Task: estimate the rev-vdW-DF2 result for CH2CHCH2 adsorbed on Ir(100).
Answer: shortest bond from adsorbate C to surface Ir 2.15 Å, C-H bond length within the adsorbate 1.10 Å and C-C bond length within the adsorbate 1.49 Å